{"formula": "Co (0001), bare", "case": "reaction MoCp2H2 → MoH(C5H5)2* + H* (MoCp2H2 = bis(cyclopentadienyl)dihydridomolybdenum), 0.84 nm² cell", "xc": "r2SCAN+rVV10", "net Bader charge of the reacting Co atom at the TS [e]": -0.05, "net Bader charge of the reacting Mo atom at the TS [e]": 1.19, "net Bader charge of the reacting H atom at the TS [e]": -0.32}